Simulation summary

1. CuZnW2O8 (P1): r2SCAN meta-GGA enthalpy of formation -1.96 eV atom⁻¹
2. Sr5Sn3 (I4/mcm), wavelength: 633, thickness: 10: DFT (PBEsol) spectrally averaged (400–700 nm) volume-normalised absorption of a small nanosphere in water 21.0 μm² per μm³, spectrally averaged (700–1350 nm) volume-normalised absorption of a small nanosphere in water 3.27 μm² per μm³, average interband ε_2 from 800 to 2500 nm 12.1
3. Mg3Fe2O7 (Cmc2_1): r²SCAN+U magnetization M 0.00 μ_B/atom
4. Cu2ZnGeTe2S2 (Pmn2_1), temperature: 600, carriers: electrons, doping: 19: r2SCAN meta-GGA electron drift mobility along the second-best axis at T = 600 K from AMSET 25 cm² V⁻¹ s⁻¹, relative contribution of polar optical phonons to electron scattering in the pure crystal at 600 K 75 %, inverse electron lifetime due to polar phonons in the impurity-free crystal at 600 K 74.8 per ps, AMSET carrier mobility at an n-type doping level of 10¹⁹ cm⁻³ and T = 600 K 18 cm² V⁻¹ s⁻¹, AMSET n-type conductivity at 600 K for n = 10¹⁹ cm⁻³ 29 S/cm, peak n-type thermoelectric power factor S²σ at 600 K along the most favorable axis, from AMSET 32.0 μW/(cm K²)
5. Zn3MoN4 (Pmn21): DD-r²SCANH with spin-orbit coupling calculated band gap E_g 3.45 eV
6. Sc6In2O (Fm-3m), (311) surface plane: r2SCAN meta-GGA surface energy 1.38 J m-2
7. chalcopyrite magnesium germanium phosphide: r²SCAN with independent particles and HSE06's gap polarization-dependent absorption edge shift 0.16 eV, independent-particle electronic dielectric constant 8.26
8. beta2-Na2ThF6, gap: HSE06, wavelength: 150, thickness: 500: r²SCAN with independent particles and HSE06's gap, at long wavelengths independent-particle refractive index in the long-wavelength limit 1.49, Δn(ω→0) in the IPA 0.004